DFT results

- PtAl2 (Fm-3m), Bi on Al's site, rich limits set by the pure elements or spontaneous vacancies, ignoring other compounds: r2SCAN (remark: not checked against measurements) solution energy of Bi under Pt-rich conditions, relative to bulk Bi 0.55 eV, solution energy of Bi under Al-rich conditions, relative to bulk Bi 2.00 eV
- substitutional In at the Si site 0.7 Å below the Si/Ti-terminated TiSi(210) surface, axes b < c < a, In relaxes off the site: rev-vdW-DF2 vertical position of In above the clean surface's outermost atoms 0.24 angstrom, off-centre displacement of the indium atom 0.91 angstrom, shortest In–Si distance 2.53 angstrom, shortest In–Ti distance 2.66 angstrom, partial charge on In from Bader analysis -0.53 e, maximum host-atom displacement Δr_max 0.15 angstrom
- α-cristobalite SiO2(101) with 4.9 NH2 per nm², band of the antisymmetric N-H stretch of weakly hydrogen-bonded NH2 bonded to Si (2 modes per cell) at the reacting site after the step N-H* + HfCl4 → N-HfCl3* + HCl, 1.6 nm² cell: r²SCAN+rVV10 (remark: such values missed their lab check in r2SCAN+rVV10; one of several forms of this termination; the product may have lower forms; rough for a hydrogen-bonded group) Morse-corrected vibrational frequency 3426 cm⁻¹
- hydroxylated MgO(111), with 13.1 bridging OH per nm², recoil ejection of Mg from the surface, Mg sitting 2.02 Å below the top atom, 6-fold coordinated to substrate O, one run after a 22.13 eV kick straight out along the normal, lateral cell area 0.91 nm², 0 K: r²SCAN molecular dynamics sphere-integrated magnetic moment on the Mg after 4.12 fs 0.00 μ_B, sphere-integrated magnetic moment on the Mg after 8.49 fs 0.00 μ_B, sphere-integrated magnetic moment on the Mg after 12.36 fs 0.00 μ_B, sphere-integrated magnetic moment on the Mg after 17.23 fs 0.00 μ_B, sphere-integrated magnetic moment on the Mg after 21.49 fs 0.00 μ_B, sphere-integrated magnetic moment on the Mg after 27.23 fs 0.00 μ_B
- 1.4×10²¹ cm⁻³ C-doped InAlP2 (P-4m2 host, Al-site dopant fraction 12.5%), ordered alloy, periodic array of neutral dopants, at the undoped r2SCAN lattice, site symmetry m: r2SCAN (remark: not checked against measurements; another form is close in energy, and other methods may prefer it) average linear lattice strain if the cell were allowed to relax -0.777 %, relative c-axis expansion expected on cell optimization -0.663 %, basal-plane strain upon cell relaxation -0.834 %, solute lattice expansion coefficient (linear strain per solute number density) -5.71 Å^3, computed change in Eg due only to the lattice strain from the dopants -0.046 eV
- germanium-I, interstitial cobalt atom (Co_{i}), at the measured lattice, charge +1, spin 1, about Td symmetry, nucleus: Ge with 4 Ge at 2.44 to 2.45 Å, 4.98 Å from the atom with the most spin, mean of 4 alike: r²SCAN on HSE06 geometries Voronoi spin population of the atom -0.002 electrons
- TS3 structure on the Si–N cleavage pathway of SiF3-NHBH2 (a molecular model of SiBN) reacting with H3PO4 in water, 3 further explicit waters, etchant at 1 mol/L, associative path; at this point: Si-N breaks: B3LYP-D4/C-PCM silicon–nitrogen separation along the bond to the leaving group 2.336 angstrom, modulus of the imaginary frequency ωi 187 cm⁻¹
- amorphous InGaZnO4 with 6.9 OH per nm², reaction O-H* + GaCl3 → O-GaCl2* + HCl (first ligand exchange), 1.16 nm² cell: HSE06-D3(BJ)//r²SCAN+rVV10 (remark: one patch of a glass that a learned potential made) computed thin-slab band gap including surface states before the reaction 3.01 eV, position of the slab's highest filled level on the vacuum scale prior to the reaction step -6.69 eV, slab LUMO energy relative to vacuum before the reaction step -3.68 eV, computed HOMO–LUMO gap of the thin slab after reaction (including surface states, any gaseous by-product removed) 2.96 eV, highest occupied level of the slab relative to the vacuum level after the reaction and removal of any gaseous product -7.60 eV, slab LUMO energy relative to vacuum after the reaction step (any gaseous product removed) -4.64 eV